With r²SCAN+rVV10//rev-vdW-DF2, we obtain for N$_{2}$O(ad) → N$_{2}$(ad) + O(ad) on Cp/Rh(111) (Cp precoverage 1.9 × 10¹⁴ cm⁻²) (slab cell with a surface area of 1.57 nm²) (remark: the same calculation in rev-vdW-DF2 missed its lab check on clean surfaces' barriers; the slab's lower magnetic state isn't used; the clean surface's cell may differ in width) an energy of the transition state less that on the clean surface, both relative to the gas of -0.30 eV.